DFT results

When a (101) film of Ti3TaMn2 (about 11 Å thick (on the ordered crystal's own axes), with Re for the outermost Mn) is calculated with DFT (LDA), the density of states within about 0.2 eV of the Fermi level is 0.924 states/eV per atom. When an orthorhombic Y2Cu2Ga(110) slab (No. 65) (film 3.9 angstroms in thickness) is calculated with DFT (r2SCAN), the density of states within about 0.2 eV of the Fermi level is 0.914 states/eV per atom. When tetragonal VFe4Pt5 (No. 123) is calculated with DFT (PBEsol), the density of states within about 0.2 eV of the Fermi level is 0.687 states/eV per atom, the spin polarisation near the Fermi level is -13.90 %, the shear modulus (Hill average) is 117.5 GPa, the Young's modulus (Hill average) is 302.3 GPa, the elastic constant C11 is 454.2 GPa and the elastic constant C12 is 84.61 GPa. When the (110) surface of IrRhZnSn (F-43m) (6.6 Å film) is calculated with DFT (r2SCAN), the density of states within about 0.2 eV of the Fermi level is 0.579 states/eV per atom. When a monoclinic MgGa5(010) slab (No. 12) (film 8.0 angstroms in thickness) is calculated with DFT (LDA), the density of states within about 0.2 eV of the Fermi level is 0.386 states/eV per atom. We ran DFT (r2SCAN) on the (11-20) surface of SrIrCuZn (R3m) (10.7 Å film) and found that its density of states within about 0.2 eV of the Fermi level is 0.420 states/eV per atom. When a tetragonal LaTiSb2(101) slab (No. 129) (film 11.9 angstroms in thickness) is calculated with DFT (PBEsol), the density of states within about 0.2 eV of the Fermi level is 1.039 states/eV per atom. When a tetragonal HfZr2NbN4(110) slab (No. 123) (film 4.5 angstroms in thickness) is calculated with DFT (r2SCAN), the density of states within about 0.2 eV of the Fermi level is 0.508 states/eV per atom. When a tetragonal Nb2Rh3Zn(110) slab (No. 123) (film 4.1 angstroms in thickness) is calculated with hybrid DFT (HSE06) (remark: doubtful), the density of states within about 0.2 eV of the Fermi level is 0.461 states/eV per atom. When a hexagonal CaCdPb(10-10) slab (No. 189) (film 13.3 angstroms in thickness) is calculated with DFT (LDA), the density of states within about 0.2 eV of the Fermi level is 0.361 states/eV per atom. When the (11-20) surface of HfTi3C2As2 (P3m1) (4.8 Å film) is calculated with r2SCAN+SOC, the density of states within about 0.2 eV of the Fermi level is 0.400 states/eV per atom. When a hexagonal ScPd2Ga(10-10) slab (No. 194) (film 11.1 angstroms in thickness) is calculated with mBEEF, the density of states within about 0.2 eV of the Fermi level is 0.613 states/eV per atom. We ran r2SCAN+SOC on hexagonal MgPt2Ga (No. 194) and found that its density of states within about 0.2 eV of the Fermi level is 0.343 states/eV per atom. We ran OFR2 on tetragonal Fe2PtAu (No. 123) and found that its density of states within about 0.2 eV of the Fermi level is 0.615 states/eV per atom, its mean Fermi velocity is 4.543 10⁵ m/s, its spin polarisation near the Fermi level is -48.52 % and its largest spin moment on one atom is 2.936 μB. When the (110) surface of MnCo3Al4 (P4/mmm) (4.0 Å film) is calculated with DFT (r2SCAN), the density of states within about 0.2 eV of the Fermi level is 0.617 states/eV per atom and the largest spin moment on one atom is 3.621 μB. We ran DFT (PBEsol) on a tetragonal CrIr(110) slab (No. 123) (film 5.6 angstroms in thickness) (remark: doubtful: the cells may be in different spin or electronic states, so their differences needn't come from the stated change) and found that its density of states within about 0.2 eV of the Fermi level is 1.276 states/eV per atom. When orthorhombic Sr2Au2Bi (No. 65) is calculated with hybrid DFT (HSE06), the density of states within about 0.2 eV of the Fermi level is 0.225 states/eV per atom. We ran DFT (r2SCAN) on the (100) surface of TaWMo (I4mm) (12.7 Å film) and found that its density of states within about 0.2 eV of the Fermi level is 0.750 states/eV per atom. When an orthorhombic Sc2Ru3In(100) slab (No. 65) (film 4.4 angstroms in thickness) is calculated with DFT (r2SCAN), the density of states within about 0.2 eV of the Fermi level is 1.324 states/eV per atom. When a tetragonal SrRhGa(100) slab (No. 129) (film 13.1 angstroms in thickness) is calculated with hybrid DFT (HSE06) (remark: doubtful), the density of states within about 0.2 eV of the Fermi level is 0.419 states/eV per atom. We ran DFT (r2SCAN) on tetragonal Zr2Ge (No. 139) and found that its density of states within about 0.2 eV of the Fermi level is 0.573 states/eV per atom. We ran DFT (PBEsol) on a tetragonal FePtNi2(100) slab (No. 139) (film 7.3 angstroms in thickness) and found that its density of states within about 0.2 eV of the Fermi level is 1.076 states/eV per atom, its spin polarisation near the Fermi level is -62.09 % and its largest spin moment on one atom is 3.127 μB. We ran DFT (r2SCAN) on MnRu5Al4 (P4/mmm) and found that its density of states within about 0.2 eV of the Fermi level is 0.624 states/eV per atom, its spin polarisation near the Fermi level is 14.88 % and its largest spin moment on one atom is 3.061 μB. When a monoclinic Co2Pt2Ni5(001) slab (No. 12) (film 10.8 angstroms in thickness) is calculated with DFT (PBEsol), the density of states within about 0.2 eV of the Fermi level is 1.354 states/eV per atom, the spin polarisation near the Fermi level is -69.07 % and the largest spin moment on one atom is 2.016 μB. We ran DFT (PBEsol) on a monoclinic La2Cu2O5(100) slab (No. 12) (film 12.2 angstroms in thickness) and found that its density of states within about 0.2 eV of the Fermi level is 0.276 states/eV per atom. We ran r2SCAN+D3(BJ)-ATM on a monoclinic Ti8C3N2(110) slab (No. 12) (film 5.1 angstroms in thickness) and found that its density of states within about 0.2 eV of the Fermi level is 0.998 states/eV per atom. We ran DFT (LDA) on the (10-10) face of hexagonal silver(I) fluoride (AgF) (No. 194) (film 10.6 angstroms in thickness) and found that its density of states within about 0.2 eV of the Fermi level is 0.205 states/eV per atom. We ran r2SCAN+SOC on a cubic Y2ZnIn(110) slab (No. 225) (film 5.1 angstroms in thickness) and found that its density of states within about 0.2 eV of the Fermi level is 0.955 states/eV per atom. When the (010) surface of HfZrGe2 (Pmc21) (16.0 Å film) is calculated with v2-sregTM, the density of states within about 0.2 eV of the Fermi level is 0.625 states/eV per atom. When a tetragonal Sc4PdAg3(110) slab (No. 123) (film 4.7 angstroms in thickness) is calculated with DFT (PBEsol), the density of states within about 0.2 eV of the Fermi level is 1.132 states/eV per atom. When a two-dimensional crystal of hexagonal titanium ditelluride (TiTe2) (No. 186) (thickness of 4 layers) is calculated with HSE12s+SOC, the density of states within about 0.2 eV of the Fermi level is 0.310 states/eV per atom. When a tetragonal NbIr8(110) slab (No. 139) (film 5.8 angstroms in thickness) is calculated with HISS, the density of states within about 0.2 eV of the Fermi level is 0.768 states/eV per atom.